Crystal  Case  Theory  Remark  Core-level In 3d binding-energy shift (relative to its element's mean in the defect-free film) [eV]
amorphous multicomponent oxide with In, Ga and Zn cations in a mole ratio of 2:3:1  In atom (neighbours O at 2.11, 2.18, 2.18 and 2.20 Å; H at 1.79 Å; nearest metal Ga at 2.82 Å; 1.79 Å from the defect) at interstitial H (charge -1; as H on metal; nearest metals In at 1.8 Å, In at 2.1 Å, Ga at 2.7 Å, Ga at 2.8 Å and In at 3.2 Å)  HSE06 ΔSCF on r2SCAN geometries  not checked against measurements; a learned potential made the glass; the structure isn't a minimum in HSE06; usually not the lowest form at this charge; includes a lasting rearrangement of the glass; without the cell's charged background, about 0.2 eV higher per unit of positive charge  0.36